Simulation summary

* In2Ga2Al3P7 (I-4m2): GGA-PBEsol lattice parameter a 3.940 angstrom, lattice parameter c 39.04 angstrom
* TaNbC2 (#187), (11-20) surface, 9.2 Å slab: DFT-LDA density of electronic states g(E) within roughly 0.2 eV on either side of the Fermi level 0.357 states/eV per atom
* CsKO (#216): HSE06@PBE calculated minimum direct band gap 4.066 eV
* Li4AlTaO6 (#38), Al_Li^× center (5-fold site), 36-atom supercell, referenced to the pure elements: MACE-MPA-0+D3(BJ) (machine-learned potential) E_form 0.16 eV
* Ca4Ag2PbBi (#166), Au_Ag center, 1 of 8 replaced: PET-MAD-S 1.6 (machine-learned potential) substitutional energy -0.97 eV
* Ti3CN2 (#164), V_Ti^× center (next to 3 C and 3 N), calculated in a cell of 24 atoms: GGA-PBE density of electronic states g(E) within roughly 0.4 eV on either side of the Fermi level 0.253 states/eV per atom
* Na7Al3O8 (#2), V_Al^× center (site 1 of 3), 36-atom supercell, referenced to the pure elements: r²SCAN+rVV10 (remark: doubtful: it includes the strain energy of another functional's geometry) E_form 12.37 eV
* Ga4Al2P3N3 (Pm): GGA-PBEsol mean nearest-neighbour (NN) distance of phosphorus for a coordination number of 4 2.286 angstrom
* W2Mo2S7Te (#8), V_S^× center (site 2 of 7), 24-atom supercell, referenced to the pure elements: r²SCAN+SOC (remark: doubtful: it includes the strain energy of another functional's geometry) E_form 3.41 eV
* Ga3AlP2As2 (#156), V_Ga^× center (site 3 of 3), 32-atom supercell, referenced to the pure elements: GGA-PBEsol E_form 3.74 eV
* rhombohedral BiFeO3 (R3c): HSEsol (remark: not the ground state) max. atomic spin moment ms 4.033 Bohr magnetons; vs experiment: ordered moment = 3.75 μB (R3c, for Fe)
* AuCu3-type YIn3 (#221), V_In^× center, calculated in a cell of 32 atoms: r²SCAN average nearest-neighbor outward relaxation at the defect site -0.049 angstrom, maximum host-atom displacement 0.095 angstrom